DFT results

PtSiGe [No. 123] was studied in r²SCAN, where its lattice parameter along the a axis equals 4.183 angstrom, its c-axis length equals 11.70 angstrom, its ρ equals 9.594 g/cc, its average nearest-neighbor distance ⟨dNN⟩ equals 2.520 angstrom and its average distance from Pt to its 8 nearest neighbors equals 2.555 angstrom.
Within r²SCAN, Ta3Pt5 [No. 65] is found to have a lattice parameter along the a axis of 8.013 angstrom, a length of lattice vector b of 8.110 angstrom, a c-axis length of 3.926 angstrom, a ρ of 19.77 g/cc, an average nearest-neighbor distance ⟨dNN⟩ of 2.784 angstrom and an average distance from Ta to its 12 nearest neighbors of 2.826 angstrom.